Computed values

With DFT-r2SCAN, we obtain for an O atom (bonded to 1 In and 2 Ga; 2.84 Å from the defect) at an O vacancy holding two H (charge 0; as two H on metals; the missing O was bonded to 3 In and 1 Zn; nearest metals In at 1.8 Å, Zn at 2.0 Å, In at 2.2 Å, In at 2.6 Å and Ga at 3.5 Å) in amorphous InGaZnO₄ (remark: not checked against measurements; a learned potential made the glass; includes a lasting rearrangement of the glass; with the core hole its sign may differ) an initial-state O 1s core-level binding energy shift relative to the O average in the defect-free film of -0.06 eV and an initial-state chemical shift of the O 1s XPS binding energy from the same atom's defect-free value of -0.10 eV.